Simulation summary

compound  symmetry  system  theory  remark  result
monoclinic HfO2  P21/c  N on O's site, on the O site with 3 Hf neighbours at a mean 2.08 Å, net spin 1 μB at charge +2 and 0 μB at charge +1, in a metastable form at charge +2  DD-r2SCAN  one charge is never the lowest (negative U); such barriers missed their lab check, and real ones can be far lower  classical electron capture barrier at charge +2 from the configuration coordinate diagram 2.08 eV; Marcus-theory energy barrier to electron capture, initial charge +2 1.73 eV
alpha-germanium  -  (H_i–C_Ge) defect complex, net spin 1 μB at charge 0 and 0 μB at charge -1, in a metastable form at charge -1  HISS  such barriers missed their lab check, and real ones can be far lower  classical electron capture barrier at charge 0 from the configuration coordinate diagram 0.00 eV; Marcus-theory energy barrier to electron capture, initial charge 0 0.00 eV; nonradiative hole capture barrier in the Marcus approximation, charge state -1 before capture 0.27 eV
disilicon dinitride oxide (Si2N2O)  Cmc21  V_O, net spin 0 μB at charge 0 and 1 μB at charge -1  DD-r2SCAN  from an extrapolated curve; such barriers missed their lab check, and real ones can be far lower  classical electron capture barrier at charge 0 from the configuration coordinate diagram 0.04 eV
IGZO (InGaZnO4)  P2/m  Zn_Ga, with its cations ordered, net spin 1 μB at charge 0 and 0 μB at charge -1  r²SCAN  such barriers missed their lab check, and real ones can be far lower  classical electron capture barrier at charge 0 from the configuration coordinate diagram 0.59 eV
cubic boron arsenide  -  V_B, net spin 3 μB at charge 0 and 2 μB at charge -1  DD-r2SCAN  the spin is unsure; from an extrapolated curve; such barriers missed their lab check, and real ones can be far lower  classical electron capture barrier at charge 0 from the configuration coordinate diagram 2.23 eV; E_b,p (classical, CC diagram, q = -1 before capture) 0.49 eV
4H-SiC  P63mc  B on C's site, on the quasi-cubic site of C, net spin 2 μB at charge +1 and 1 μB at charge 0  HSE  the carrier changes its orbital on the way; such barriers missed their lab check, and real ones can be far lower  E_b,p (classical, CC diagram, q = 0 before capture) 0.04 eV; nonradiative hole capture barrier in the Marcus approximation, charge state 0 before capture 0.04 eV
β-silicon nitride  -  Si_i, net spin 1 μB at charge -1 and 0 μB at charge -2  DD-r2SCAN  such barriers missed their lab check, and real ones can be far lower  classical electron capture barrier at charge -1 from the configuration coordinate diagram 0.43 eV; Marcus-theory energy barrier to electron capture, initial charge -1 0.02 eV
monoclinic ZrO2  P21/c  Si on Zr's site, net spin 1 μB at charge +1 and 0 μB at charge 0, in a metastable form at charge 0  DD-r2SCAN  it has rearranged away from the named sites; the carrier changes its orbital on the way; the host also self-traps holes; from an extrapolated curve; such barriers missed their lab check, and real ones can be far lower  E_b,p (classical, CC diagram, q = 0 before capture) 0.00 eV
hexagonal gallium nitride  -  (V_Ga–Sn_Ga) defect complex, net spin 3 μB at charge +1 and 2 μB at charge 0  r²SCAN  the spin is unsure; such barriers missed their lab check, and real ones can be far lower  E_b,p (classical, CC diagram, q = 0 before capture) 0.00 eV; nonradiative hole capture barrier in the Marcus approximation, charge state 0 before capture 0.00 eV
ordered Hf0.5Zr0.5O2  Pc  Pt_Hf, net spin 1 μB at charge -5 and 0 μB at charge -6  HSE  it has rearranged away from the named sites; one charge is never the lowest (negative U); an unsure charge correction; such barriers missed their lab check, and real ones can be far lower  classical electron capture barrier at charge -5 from the configuration coordinate diagram 0.03 eV; Marcus-theory energy barrier to electron capture, initial charge -5 0.04 eV
wurtzite aluminum nitride  P63mc  N_Al, net spin 0 μB at charge +2 and 1 μB at charge +1  HSE  a lower electronic state was found; the carrier changes its orbital on the way; such barriers missed their lab check, and real ones can be far lower  E_b,p (classical, CC diagram, q = +1 before capture) 0.04 eV
alpha-quartz silica  P3221  (H_i–C_O) defect complex, net spin 1 μB at charge 0 and 0 μB at charge -1  HSE  such barriers missed their lab check, and real ones can be far lower  classical electron capture barrier at charge 0 from the configuration coordinate diagram 0.54 eV; Marcus-theory energy barrier to electron capture, initial charge 0 0.47 eV
boron nitride (BN)  F-43m  O_N, net spin 0 μB at charge +1 and 1 μB at charge 0  HSE  one charge is never the lowest (negative U); the carrier changes its orbital on the way; from an extrapolated curve; such barriers missed their lab check, and real ones can be far lower  classical electron capture barrier at charge +1 from the configuration coordinate diagram 0.10 eV; Marcus-theory energy barrier to electron capture, initial charge +1 0.09 eV
diamond cubic silicon  Fd-3m  Re_Si, net spin 2 μB at charge +1 and 1 μB at charge 0  HSE  such barriers missed their lab check, and real ones can be far lower  E_b,p (classical, CC diagram, q = 0 before capture) 0.00 eV; nonradiative hole capture barrier in the Marcus approximation, charge state 0 before capture 0.00 eV
zinc-blende GaAs  F-43m  As on Ga's site, net spin 0 μB at charge +2 and 1 μB at charge +1  HSE  from an extrapolated curve; such barriers missed their lab check, and real ones can be far lower  classical electron capture barrier at charge +2 from the configuration coordinate diagram 0.79 eV
zinc-blende Si0.5Ge0.5  -  H_i, an ordered alloy, net spin 0 μB at charge +1 and 1 μB at charge 0, in a metastable form at charge 0  HISS  one charge is never the lowest (negative U); from an extrapolated curve; such barriers missed their lab check, and real ones can be far lower  classical electron capture barrier at charge +1 from the configuration coordinate diagram 0.32 eV; E_b,p (classical, CC diagram, q = 0 before capture) 1.12 eV
monoclinic gallium oxide  -  Cr_Ga, on the Ga site with 6 O neighbours at a mean 2.00 Å, net spin 1 μB at charge +2 and 2 μB at charge +1, in a metastable form at charge +2  HISS  may be a broken-symmetry spin state; the carrier changes its orbital on the way; from an extrapolated curve; such barriers missed their lab check, and real ones can be far lower  classical electron capture barrier at charge +2 from the configuration coordinate diagram 1.70 eV